formula; symmetry; system; theory; remark; result
bare Ru(0001); -; "tetrakis(dimethylamido)hafnium adsorbed on a full inhibitor layer of pivalic acid (bound by tBuCOOH → C5H9O2* + ½ H2; 3.8 per nm²), less one molecule per cell,, 1.57 nm² cell"; transition-state theory on r2SCAN+rVV10; "not checked against measurements; with estimated vibrations"; "Arrhenius E_des for intact molecular desorption at 250 °C 1.07 eV; log10(A_des / s⁻¹) for molecular desorption at 250 °C 19.1; log10 of the molecular desorption rate constant in s⁻¹ at 150 °C 6.3; log10 of the molecular desorption rate constant in s⁻¹ at 250 °C 8.7; log10 of the molecular desorption rate constant in s⁻¹ at 350 °C 10.4"
pristine am-InGaZnO4 surface; -; F atom (bonded to Ga and Zn of the surface) of reacted F2 (split into F (on Ga and Zn) and F (on Zn)), coverage 0.86 per nm²; HSE06 ΔSCF on r2SCAN+rVV10 geometries; "not checked against measurements; one small patch, and a learned potential made the glass; other products may be lower"; chemical shift ΔEb of the fluorine 1s binding energy relative to fluorine bonded to fluorine in F2 vapour -6.26 eV
amorphous SiO2 with 4.1 OH per nm², carrying the product of O-H* + Mo(C6H6)2 → O-Mo(C6H6)(C6H6·H)*; -; H2 adsorbed, 1.45 nm² cell; transition-state theory on ωB97M-V//r2SCAN+rVV10; "not checked against measurements; one patch of a glass that a learned potential made; the precursor's own reaction is doubtful; the slab has a lower form"; "log10 of the molecular desorption rate constant in s⁻¹ at 350 °C 13.1; log10 of the molecular desorption rate constant in s⁻¹ at 450 °C 13.1"
loss of H⁺ and H2O from [VOCl(H2O)4]⁺ to give [VOCl(OH)(H2O)2] in water; -; -; ωB97M-V/SMD//B3LYP-D4 with 12 explicit outer waters; "this method missed its lab check; the method's mean absolute error on like measurements is 1.6 log units"; "ionisation constant pKa at 25 °C 3.0; standard-state reaction Gibbs free energy (25 °C) 16.9 kJ mol⁻¹"
NiCl2* on Si-terminated NiSi2(111); -; -; detailed balance with unit sticking on r2SCAN+rVV10//rev-vdW-DF2; the same calculation in rev-vdW-DF2 missed its lab check on binding energies; "log10 of the desorption rate constant in s⁻¹ at 200 °C -12.3; log10 of the desorption rate constant in s⁻¹ at 300 °C -7.3; log10 of the desorption rate constant in s⁻¹ at 400 °C -3.9"
gas-phase reaction SnH3(tBu) → SnH2 + isobutane; -; -; r2SCAN-D4//PBE0-D3(BJ); "not checked against measurements; the program warned about an electronic state"; ΔH‡ (298 K), one step 193.0 kJ mol⁻¹
hexagonal Zr; P6_3/mmc; vacancy-assisted Ti migration, on Zr's site, paired with a vacancy of Zr; RPBE on r2SCAN geometries; -; magnetic moment of Ti at the transition state 0.83 μB
CCHCHCHCC* dissociation to CCCHCHCC* + H* at the (111) surface of molybdenum; -; -; optB88-vdW//rev-vdW-DF2; the same calculation in rev-vdW-DF2 missed its lab check; activation energy from the adsorbed reactant 0.76 eV
RuCp2 adsorbed on hydroxylated α-Al2O3(0001), with 15.3 bridging OH per nm²; -; coverage 0.73 per nm², intact; RPBE-D3//r2SCAN+rVV10; not checked against measurements; adsorption energy E_ads (negative = exothermic) -0.87 eV
4H-SiC; P6_3mc; C_i–H_i, 4H polytype, charge +1, Cs symmetry, local vibrational mode: the 3rd highest of 6, a bend or wag of H across its bond to C; r2SCAN meta-GGA; -; "mode frequency (harmonic) 1465 cm⁻¹; harmonic vibrational wavenumber after ¹²C → ¹³C isotopic substitution of the defect's C 1457 cm⁻¹; harmonic vibrational frequency with carbon-13 substituted for carbon-12 at a neighboring site 1.34 Å from the defect's carbon atom 1462 cm⁻¹"
β-Si3N4; -; Os_Si, net spin 0 μB at charge -2 and 1 μB at charge -3; DD-r2SCAN; "one charge is never the lowest (negative U); the spin is unsure; such values missed their lab check"; "Franck–Condon energy EFC in final charge state -2, from the ground-state geometry of initial charge state -3 1.30 eV; Huang-Rhys parameter for charge state -2, from the relaxed geometry of charge state -3 27; ħΩ (charge -2, -2/-3 configuration coordinate) 42 meV; Franck–Condon energy EFC in final charge state -3, from the ground-state geometry of initial charge state -2 0.93 eV; Huang-Rhys parameter for charge state -3, from the relaxed geometry of charge state -2 22; ħΩ (charge -3, -2/-3 configuration coordinate) 35 meV"
the reaction Rh(CH3C(CH2)CH3)Cl2* → RhCl2* + CH3C(CH2)CH3* on Al/Rh-terminated RhAl(110); -; -; RPBE//rev-vdW-DF2; no saddle, as the path falls straight to the products; barrier along the proposed path, relative to the adsorbed reactant 0.16 eV
pair of neutral Be and Mo atoms in vacuum; -; lowest electronic state found, head-on collision, by centre-of-mass energy; scalar-relativistic Hartree-Fock; not checked against measurements; "distance of closest approach at 1 eV 2.041 angstrom; distance of closest approach at 3 eV 1.773 angstrom; distance of closest approach at 10 eV 1.359 angstrom; distance of closest approach at 30 eV 1.038 angstrom; distance of closest approach at 100 eV 0.771 angstrom; distance of closest approach at 300 eV 0.547 angstrom"
reaction Rh(cod)(Cp)* → Rh(Cp)* + cod* on Rh(111) precovered with 5.7 NH per nm²; -; 1.57 nm² cell, cod: 1,5-cyclooctadiene; RPBE//rev-vdW-DF2; "DFT didn't follow the whole path; the reactant is unbound in this method, so this means little"; activation energy from the adsorbed reactant 2.84 eV
clean Ge(001)-2×1, with its top layer of Si; -; "reaction Ge2H6(g) → GeH3* + GeH3* (dissociative adsorption; the two halves go to facing atoms of two dimer rows) at whichever two nearby dimer atoms give the lowest path (bare Si and bare Si), 2.56 nm² cell"; RPBE//r2SCAN+rVV10; "r2SCAN+rVV10 missed its lab check on barriers; a state with two lone dangling bonds may have a lower, spin-polarized form"; "activation energy from the adsorbed state 0.67 eV; energy of the transition state above the separated reactants 0.79 eV; Ea,rev 2.05 eV; effective energy barrier (largest climb from any state to any later state on the path) 0.79 eV"
non-crystalline In–Ga–Zn oxide with [In]:[Ga]:[Zn] = 2:1:1; -; "O atom (bonded to 1 In, 1 Ga and 1 Zn; 2.45 Å from the defect) at an O vacancy holding two H (charge 0; as two H on metals; the missing O was bonded to 1 In, 1 Ga and 2 Zn; nearest metals In at 1.9 Å, Ga at 2.0 Å, Zn at 2.1 Å, Zn at 2.2 Å and Zn at 3.6 Å)"; HSE06 on r2SCAN geometries; "such values missed their lab check; a learned potential made the glass"; ¹⁷O QCC (C_Q) 4.09 MHz